Formula & Symmetry & Theory & Bulk modulus K [GPa] \\
\hline
Ti4GaAl3 & Cmmm & PET-OMAD-S (machine-learned potential) & 111 \\
NbZrHfN3 & I4mm & MACE-MPA-0 (machine-learned potential) & 280 \\